First-principles data

Calculations on FeCoSi4 (R-3m, no. 166) (-2.4% uniaxial strain along [1-100]) with vdW-DF yield a N(E) within ~0.2 eV of E_F of 0.647 states/eV per atom, a ΔE vs. the undeformed cell of 2.421 meV/atom and a uniaxial stress (tension positive) of -2.447 GPa.

With LAK, we obtain for hexagonal diamond tin (P6_3/mmc, no. 194) a N(E) within ~0.2 eV of E_F of 0.023 states/eV per atom.

Calculations on VPtS2Se2 (C2/m, no. 12) (+2% uniaxial strain along [001]) with r²SCAN+rVV10 yield a N(E) within ~0.2 eV of E_F of 0.373 states/eV per atom, a spin polarisation of the electronic states near the Fermi level of 55.54 % and a maximum spin magnetic moment on a single atom of 1.462 Bohr magnetons.

With PBEsol, we obtain for MgLa6Al (P4/mmm, no. 123) (+3% uniaxial strain along [001], other dimensions held) a N(E) within ~0.2 eV of E_F of 1.347 states/eV per atom, a ΔE vs. the undeformed cell of 5.053 meV/atom and a uniaxial stress (tension positive) of 1.682 GPa.

Calculations on Fe2Ni2O (Cmmm, no. 65) with LDA yield a N(E) within ~0.2 eV of E_F of 0.859 states/eV per atom, a spin polarisation of the electronic states near the Fermi level of -39.10 % and a maximum spin magnetic moment on a single atom of 2.736 Bohr magnetons.

Calculations on antiperovskite Fe3AlC (+1.5% uniaxial strain along [001]) with LDA (VWN) yield a N(E) within ~0.2 eV of E_F of 1.192 states/eV per atom, a spin polarisation of the electronic states near the Fermi level of -42.38 % and a maximum spin magnetic moment on a single atom of 0.535 Bohr magnetons.

With PBE, we obtain for rock-salt indium(III) nitride (remark: doubtful) a N(E) within ~0.2 eV of E_F of 0.024 states/eV per atom.

With r²SCAN, we obtain for VHfCN (R3m) a N(E) within ~0.2 eV of E_F of 0.425 states/eV per atom and an average Fermi velocity of 4.177 10⁵ m/s.